ordered Hf0.8Zr0.2S2, nanosheet, +1% uniaxial strain in its plane, at right angles to a shortest lattice vector / PBE / conduction band minimum below the vacuum level: 5.22 eV
gallium selenide (GaSe), nanosheet / PBEsol / conduction band minimum below the vacuum level: 3.76 eV
Bi2SeTe2, nanosheet, +0.8% biaxial strain in its plane / PBEsol / conduction band minimum below the vacuum level: 4.72 eV
ZnBi2Te4, sheet, on the lattice of MnBi2Te4 / HSE06 / conduction band minimum below the vacuum level: 4.31 eV
BeCSSi, nanosheet / HSE06 (remark: doubtful) / conduction band minimum below the vacuum level: 4.21 eV
GaS, sheet, +1.2% biaxial strain in its plane / PBE0 / conduction band minimum below the vacuum level: 3.57 eV
TlI, sheet, +1.5% biaxial strain in its plane / LDA / conduction band minimum below the vacuum level: 2.81 eV
SnSe, sheet, on the lattice of GeSe / HSE06 / conduction band minimum below the vacuum level: 3.11 eV
NbReS2Te2, nanosheet / HSE06 (remark: doubtful) / conduction band minimum below the vacuum level: 3.44 eV
As2Te3, sheet, +1.6% biaxial strain in its plane / PBEsol / conduction band minimum below the vacuum level: 4.37 eV
SSeZr, nanosheet, +1.6% biaxial strain in its plane / vdW-DF-C09 (remark: doubtful) / conduction band minimum below the vacuum level: 5.06 eV
HfS4Sn, nanosheet / HSE06 / conduction band minimum below the vacuum level: 5.97 eV
germanium selenide (GeSe), nanosheet / PBEsol / conduction band minimum below the vacuum level: 3.44 eV
Zn2SeTe, sheet, on the lattice of Sn2SeTe / HSE06 (remark: doubtful: a control may not isolate what it is meant to, or may not be quite as described) / conduction band minimum below the vacuum level: 3.63 eV
Sb2S3, sheet, +0.5% biaxial strain in its plane / HSE06 / conduction band minimum below the vacuum level: 5.02 eV
S4SnTi, nanosheet / revPBE / conduction band minimum below the vacuum level: 6.24 eV
BiSb3Se6, nanosheet / revPBE (remark: doubtful) / conduction band minimum below the vacuum level: 3.82 eV
WMoTe4, sheet / PBE / conduction band minimum below the vacuum level: 3.72 eV
ordered Sn0.5Ge0.5Se, nanosheet / PBEsol (remark: doubtful) / conduction band minimum below the vacuum level: 3.74 eV
magnesium chloride (MgCl2), nanosheet / LDA / conduction band minimum below the vacuum level: 2.28 eV
GeS, sheet / r2SCAN / conduction band minimum below the vacuum level: 3.32 eV
Sb4Se3Te3, sheet / LAK / conduction band minimum below the vacuum level: 4.35 eV
lead(II) oxide (PbO), nanosheet / LDA / conduction band minimum below the vacuum level: 2.36 eV
ordered In0.5Ga0.5Se, nanosheet, +2% biaxial strain in its plane / BLYP / conduction band minimum below the vacuum level: 4.85 eV
B2PN, sheet, -3% biaxial strain in its plane / AM05 / conduction band minimum below the vacuum level: 3.09 eV
GeSSe, sheet / TPSS / conduction band minimum below the vacuum level: 5.60 eV
HfSeTe, sheet / rSCAN / conduction band minimum below the vacuum level: 4.81 eV
GeSb2Se4, nanosheet / revPBE (remark: doubtful) / conduction band minimum below the vacuum level: 4.76 eV
AlGa5Se6, nanosheet / r2SCAN (remark: doubtful) / conduction band minimum below the vacuum level: 3.64 eV
boron antimonide (BSb), nanosheet / PBE / conduction band minimum below the vacuum level: 4.16 eV
ZrTiS6, sheet, +1.5% biaxial strain in its plane / PBE (remark: doubtful) / conduction band minimum below the vacuum level: 5.07 eV
BiSbTe3, sheet, +3% biaxial strain in its plane / PBEsol+D3 (remark: doubtful) / conduction band minimum below the vacuum level: 4.82 eV